Crystal, Symmetry, System, Theory, Total DOS at the Fermi energy [states/eV per atom]
hexagonal LuS (10-10), P63/mmc, 12.5 Å thick film, r²SCAN, 0.612
rhombohedral GaTlTeS, R3m, "two-dimensional structure, layer count 1", LDA, 0.268